Calculations on the reaction HfI4 → HfI4* (between the inhibitors) at a full inhibitor layer of (dimethylamino)trimethylsilane (bound by SiMe3(NMe2) → SiC5H14N* + ½ H2; 2.0 per nm²) on bare W(110) surface (surface cell area 1.48 nm², p = 10 Pa) with transition-state theory on optB88-vdW//r²SCAN+rVV10 (remark: not checked against measurements; from a constrained structure, not a true saddle; other bonds change too; the inhibitors move aside, over an unknown barrier; the top may be a constrained point on the way into the layer; with estimated vibrations) yield a log10 k_r (reverse reaction, k_r in s⁻¹) at 250 °C of -5.1.
With transition-state theory on ωB97M-V//r²SCAN+rVV10, we obtain for the reaction Ru(cymene)(chd·H)* + H2 → RuH(cymene)(chd·H)* + H* (with that H on an atom that held the fragment) on amorphous SiO2 with an OH density of 4.1 nm⁻² and an adsorbed O-Ru(cymene)(chd·H)* left by O-H* + Ru(cymene)(chd) (surface cell area 1.45 nm², p = 10 Pa) (remark: not checked against measurements; a lower path may exist; a product has no bond to the surface, and might desorb; one patch of a glass that a learned potential made; other bonds change too; the precursor's own reaction is doubtful; the slab has a lower form) a log10 k_r (reverse reaction, k_r in s⁻¹) at 250 °C of -2.1.
Calculations on the reaction Ru(EtCp)(NC4H4) → C11H12NRu* + H* (by C-H scission, on the surface's metal atoms; Ru(EtCp)(NC4H4) = (ethylcyclopentadienyl)(pyrrolyl)ruthenium) at a full inhibitor layer of bis(dimethylamino)dimethylsilane (bound by SiMe2(NMe2)2 → SiC4H12N* + C2H6N*; 1.1 per nm²), less one molecule per cell, on bare TiN(100) (1.78 nm² cell, gas at 10 Pa) with transition-state theory on r²SCAN+rVV10 (remark: not checked against measurements; its electronic state is in doubt; with estimated vibrations) yield a log10 k_r (reverse reaction, k_r in s⁻¹) at 250 °C of -3.0.
With transition-state theory on optB88-vdW//r²SCAN+rVV10, we obtain for the reaction Hf(NMe2)4 → C8H23HfN4* + H* (by C-H scission; Hf(NMe2)4 = tetrakis(dimethylamido)hafnium) at a full inhibitor layer of CF3C2H4SH (bound by CF3C2H4SH → C3H4SF3* + ½ H2; 5.7 per nm²), less one molecule per cell, on bare Ru(0001) surface (surface cell area 1.57 nm², p = 10 Pa) (remark: not checked against measurements; a product has no bond to the surface, and might desorb; an unconfirmed saddle; the reference layer relaxed to a lower form; with estimated vibrations) a log10 k_r (reverse reaction, k_r in s⁻¹) at 250 °C of 2.8.